Calculated properties

- oxygen vacancy with an added hydrogen atom near the interface of amorphous Al2O3 deposited on β-Ga2O3(-201), distance from interface 1 into the amorphous Al2O3: 3.1 Å: r2SCAN meta-GGA (remark: one site in one model; not checked against measurements) binding energy (positive if bound) relative to a free H atom (charge +1 before and after) 3.98 eV
- HfSiO4 (I41/amd), Si on Hf's site next to interstitial H, charge 0, spin 1/2, about C1 symmetry, nucleus: Si with 3 O at 1.68 to 1.74 Å, part of the defect and with the most spin: HSE06 hybrid DFT (remark: this charge is never the stable one; the isotropic part lacks core polarization) isotropic ²⁹Si hyperfine coupling a -2046 MHz, axial ²⁹Si hyperfine coupling b (A∥ = a + 2b) -57.0 MHz
- Hf0.5Zr0.5O2:Mg,Ta (6.25 and 12.5 cat%, respectively) in the monoclinic P21/c phase, 0 GPa, Hf13Zr13Ta4Mg2O64 quasirandom supercell, single configuration: r2SCAN+rVV10 density 8.066 g/cm³, effective polar phonon frequency 344 cm-1
- HNEt2 adsorbed on Si(111), with one H on each top Si atom, non-dissociative adsorption, θ = 0.87 nm⁻²: RPBE-D3//r2SCAN+rVV10 (remark: not checked against measurements) adsorption energy (negative if bound) -0.33 eV
- monoclinic ZrO2 (P21/c), selenium on the oxygen site, charge -1, spin 1/2, on the O site with 3 Zr at a mean 2.09 Å, about C1 symmetry, nucleus: Zr with 7 O at 2.06 to 2.31 Å, 5.59 Å from the atom with the most spin: DD-PBE0 on HSE06 geometries (remark: hardly checked against measurements for such a metal; the orbital term is left out, and may be large; the isotropic part lacks core polarization) axial ⁹¹Zr hyperfine coupling b (A∥ = a + 2b) 0.29 MHz
- cuprite Cu2O, sodium on the copper site complexed with an interstitial hydrogen atom, charge +1, atom: O with 1 H at 0.98 Å, 3 Cu at 1.90 to 1.96 Å and 1 Na at 2.32 Å, 1.0 Å from the defect: HSE06 ΔSCF on r2SCAN geometries (remark: such values missed their lab check) core-level O 1s binding-energy shift (relative to the perfect crystal) 2.58 eV
- amorphous GeS2, one CO2 molecule, at one cell's lowest site, centred 3.4 Å from the nearest atom of the undisturbed glass, closest contact O to S 3.19 Å, at rest: r2SCAN+rVV10 (remark: a learned potential made the glass) harmonic wavenumber of the guest with the glass held still (highest mode) 2400 cm-1, harmonic wavenumber of the guest with the glass held still (2nd highest mode) 1350 cm-1, harmonic wavenumber of the guest with the glass held still (3rd highest mode) 630 cm-1, harmonic wavenumber of the guest with the glass held still (4th highest mode) 630 cm-1, harmonic wavenumber of the guest with the glass held still (5th highest mode) 90 cm-1, harmonic wavenumber of the guest with the glass held still (6th highest mode) 60 cm-1
- dissociation of adsorbed CH3NH2 into adsorbed CH2NH2 and H on Mo/Si-terminated tetragonal MoSi2(110): harmonic transition-state theory on rev-vdW-DF2 (remark: this method missed its lab check on barriers) log10 of the forward rate constant in s⁻¹ (200 °C) -1.8, log10 of the forward rate constant in s⁻¹ (300 °C) 0.6, log10 of the forward rate constant in s⁻¹ (400 °C) 2.3, log10 of the backward rate constant in s⁻¹ (300 °C, per site at unit coverages) 4.0, log10 of the reaction probability per collision from the gas (300 °C) -4.7
- polar orthorhombic (Pca21) HfO2 with Sc on 6.25% of the cation sites and compensating vacancies on 1.56% of the O sites, clamped to the polar phase's (001) plane at +1% biaxial strain, in its own lowest orientation, one quasi-random Hf30Sc2O63 cell: GGA-PBEsol (remark: not checked against measurements) shortest edge of the pseudocubic cell 4.994 Å, middle edge of the pseudocubic cell 5.068 Å, longest edge of the pseudocubic cell 5.273 Å
- N on O's site near the interface of amorphous Al2O3 on amorphous InGa3Zn2O8, 6.3 Å into the amorphous InGa3Zn2O8 from interface 1, at a site bonded to 1 Ga + 2 In + 1 Zn: r2SCAN meta-GGA (remark: one site in one model; a metastable level in HSE06; the glass itself may hold the carrier; the same calculation in HSE06 missed its lab check) transition level above valence band of amorphous InGa3Zn2O8 (0/-1) 1.31 eV
- a single Ag adatom on Ta(110) under 1.5% of biaxial tension: r2SCAN+rVV10 distance to the nearest Ta atom (at its lowest site) 2.75 Å, height above the clean surface's outermost atom (at its lowest site) 2.12 Å, Bader charge (at its lowest site) -0.44 e, magnitude of its Hirshfeld spin moment (at its lowest site) 0.00 μB
- monoclinic HfO2 (P21/c), Nb on Hf's site next to Y on Hf's site, charge 0, atom: Nb with 7 O at 1.89 to 2.25 Å, part of the defect: PBEsol ΔSCF on r2SCAN geometries (remark: such values missed their lab check, which had only other elements) core-level Nb 3d binding-energy shift (relative to Nb on Hf's site at charge +1) -0.28 eV
- a single Fe adatom at a B step (with a triangular microfacet) of Au(111): transition-state theory on r2SCAN+rVV10 (remark: this method missed its lab check on barriers) rate per path of descending the step by a hop (25 °C) 30000 s⁻¹, rate per path of descending the step by a hop (100 °C) 1.2e+06 s⁻¹, rate per path of descending the step by a hop (250 °C) 8.5e+07 s⁻¹, rate per path of descending the step by a hop (400 °C) 8.9e+08 s⁻¹
- amorphous gallium zinc oxide with an atomic Ga:Zn ratio of 2:1, O atom (neighbours Ga at 1.80 Å (which has 4 O), Ga at 1.83 Å (4 O), Zn at 2.22 Å (5 O); 3.14 Å from the defect) at an O vacancy holding one H (charge +1; as H on metal; the missing O was bonded to 3 Ga; nearest metals Ga at 1.8 Å, Ga at 1.9 Å, Ga at 2.8 Å, Ga at 3.5 Å and Ga at 3.7 Å): r2SCAN ΔSCF (remark: not checked against measurements; a learned potential made the glass; includes a lasting rearrangement of the glass; without the cell's charged background, about 0.2 eV higher per unit of positive charge) core-level O 1s binding-energy shift (relative to its element's mean in the defect-free film) -0.23 eV
- gas-phase dissociative ionization e⁻ + YEt2(NH2) → YEt(NH2) + C2H5⁺ + 2 e⁻: ωB97M-V//ωB97X-D3(BJ) (remark: not checked against measurements) thermochemical threshold energy at 0 K 10.80 eV
- aqueous [Ce(C2O4)(H2O)7]⁺, capped square antiprismatic, doublet, ligand bound by 2 carboxyl O; ligand, in any protonation state: oxalate: ωB97M-V/SMD//B3LYP-D4 with no outer waters intrinsic atomic orbital charge on Ce 1.43 e, intrinsic atomic orbital charge on the oxalate ligand -1.49 e, mean intrinsic atomic orbital charge per water ligand 0.15 e, intrinsic atomic orbital charge on the most positive H 0.426 e, spin population on Ce 1.01
- the aqueous cleavage of the Ge-Si bond of GeH2(SiH3)-SiH3 (a cluster model of SiGe) by F⁻, 2 further explicit waters, etchant at 1 mol/L, an alternative to the lowest path found, direct path with no adduct: LC-ωPBE-D3(BJ)/SMD//B3LYP-D4 (remark: this method missed its lab check; ωB97M-V's barriers for Ge and SiGe are far above those from measured etch rates) Gibbs energy barrier at 25 °C (largest rise from the reactants or any minimum reached first) 171.1 kJ/mol
- AuAl2 intermetallic (Fm-3m), V_Au–P complex, P coordinated by 8 Al, vacancy formation energy included, P from PH3 releasing H2, removed Au referenced to elemental Au: r2SCAN meta-GGA (remark: not checked against measurements) solution energy (without zero-point energy) 0.95 eV, solution energy (with zero-point energy) 0.74 eV
- OH-terminated α-cristobalite SiO2(101) with 4.9 single Si-OH groups per nm², band of the symmetric C-H stretch of CH3 bonded to In (2 modes per cell) at the reacting site after the step Hf-O-H* + InMe3 → Hf-O-InMe2* + CH4 (earlier: HfCl4 binds at O-H and loses Cl as HCl, then H2O replaces the grafted group's Cl with OH, releasing HCl (three times)), 1.6 nm² surface cell: r2SCAN+rVV10 (remark: the product may have lower forms) mean length of the stretching bonds 1.091 Å, Cartesian force constant between the bond's two atoms (along the bond) 30.9 eV/Å²
- CH3CH(CH3)NCHCH3 on Al/Cu-terminated η2-CuAl(001) (axis setting b < c < a): r2SCAN+rVV10//rev-vdW-DF2 (remark: the same calculation in rev-vdW-DF2 missed its lab check on binding energies) harmonic free energy of adsorption at 10 Pa (200 °C) -0.27 eV, harmonic free energy of adsorption at 10 Pa (300 °C) 0.03 eV, harmonic free energy of adsorption at 10 Pa (400 °C) 0.32 eV
- amorphous indium gallium oxide with an atomic In:Ga ratio of 1:2, O atom (bonded to 4 In; 3.77 Å from the defect) at interstitial H (charge +1; as a hydroxyl; nearest metals Ga at 2.4 Å, In at 2.8 Å, Ga at 2.8 Å, In at 3.0 Å and Ga at 3.1 Å): LAK on r2SCAN geometries (remark: such values missed their lab check; a learned potential made the glass) quadrupole coupling C_Q of ¹⁷O 4.09 MHz
- interstitial Cl in amorphous In-Ga-Zn oxide (In:Ga:Zn = 4:2:3), mean over sites: r2SCAN meta-GGA (remark: a learned potential made the glass; not checked against measurements; a lower hop is often missed; one hop doesn't show how mobile it is) lowest single-hop barrier (charge -1, Cl moves to another place) 1.12 eV
- the reaction Ru(C6H6)(tmm)* → Ru(cyclo[CCHCHCHCHCH])(tmm)* + H* on Ru(0001) precovered with 10.1 O per nm², 1.59 nm² cell, tmm: trimethylenemethane: harmonic transition-state theory on optB88-vdW//rev-vdW-DF2 (remark: the same calculation in rev-vdW-DF2 missed its lab check on clean surfaces' barriers; may be too fast, as any rise to the separated fragments isn't counted) log10 of the forward rate constant in s⁻¹ (200 °C) 3.9, log10 of the forward rate constant in s⁻¹ (300 °C) 5.5, log10 of the forward rate constant in s⁻¹ (400 °C) 6.7
- the gas-phase silylation Mo((CH3)3CN)2Cl2 + Si2H6 → Mo((CH3)3CN)2(SiH3)Cl + SiH3Cl: ωB97X-D3(BJ) Mo-Si distance (new bond in the first product) 2.51 Å, Mo-Si Mayer bond order (new bond in the first product) 0.95, Hirshfeld charge on the Mo in the first product 0.59 e, Si-Cl distance (new bond in the second product) 2.05 Å, Si-Cl Mayer bond order (new bond in the second product) 1.13, Hirshfeld charge on the Si in the second product 0.34 e